First-principles data

| Crystal | Symmetry | System | Functional | Remark | Average Bader charge of 2 Hf atoms 2.1 Å from the defect center [e] | Hf Bader charge (one atom, 2.2 Å from the defect center) [e] | O Bader charge (one atom, 2.4 Å from the defect center) [e] | O Bader charge (one atom, 2.5 Å from the defect center) [e] | Average Bader charge of 3 O atoms 2.7 Å from the defect center [e] | O Bader charge (one atom, 2.8 Å from the defect center) [e] |
|---|---|---|---|---|---|---|---|---|---|---|
| monoclinic HfO2 | P2_1/c | hydrogen–vacancy defect pair (H_i–Va_O), +1 charge state, on the oxygen site with 3 hafnium neighbors between 2.04 and 2.14 Å | r2SCAN meta-GGA | the H fills the vacancy | 2.60 | 2.61 | -1.36 | -1.30 | -1.30 | -1.30 |